Calculated properties

Q: What does PBE give for ScIn₂AlO₆ (R3) (+1% [0001] uniaxial strain)?
A: The average volume per atom is 11.8 Å³ per atom.